Simulation summary

We ran r2SCAN meta-GGA on the recoil ejection of H from the surface of surface formed when 3.4 H atoms per nm² are added to clean Si(100) with p(2×2) dimer buckling (kick along the outward normal to the H atom, which has 1 H-Si bond to the surface and is outermost, 1.18 nm² cell at 0 K) (remark: Bader's method divides the host's own bonds unreliably) and found that its mean Bader charge on the bonded Si neighbors before the kick is 0.60 e.